Calculated properties

With r²SCAN, we obtain for Sc₄SiGe₃ [Cm] an average distance from Si to its 2 nearest neighbors of 2.525 Å and an average distance from Ge to its 2 nearest neighbors of 2.574 Å.